* α-GeSe, Al on the Ge site (Al(Ge)): HSE06 hybrid DFT nearest-neighbour Al–Se distance, charge state +1 2.35 angstrom, Al off-site displacement, q = +1 0.62 angstrom, nearest-neighbour Al–Se distance, charge state 0 2.45 angstrom, Al off-site displacement, q = 0 0.16 angstrom, nearest-neighbour Al–Se distance, charge state -1 2.49 angstrom, Al off-site displacement, q = -1 0.17 angstrom
* interstitial aluminum within the layer of free-standing single-layer 2H-WSe2: HSE06 hybrid DFT (remark: the same atoms are lower as another defect; such sites, shapes and spins missed their lab check) nearest-neighbour Al–Se distance in charge state -1 2.29 angstrom, atomic charge of Al by Bader partitioning, total charge -1 2.08 e
* monoclinic As2Se3 (space group P21/c, #14), Al on the As site (Al(As)), on the 4e site with 3 Se neighbours at a mean 2.42 Å: HSE06 hybrid DFT nearest-neighbour Al–Se distance, charge state 0 2.36 angstrom, Al off-site displacement, q = 0 0.53 angstrom, nearest-neighbour Al–Se distance, charge state -2 2.37 angstrom, Al off-site displacement, q = -2 0.25 angstrom